DFT results

Calculations on monoclinic VTaS₅ (space group C2/m) with DFT-PBE (remark: doubtful: the gap is so narrow that the bands may be crossed or inverted) yield a calculated direct gap E_g,dir of 0.135 eV.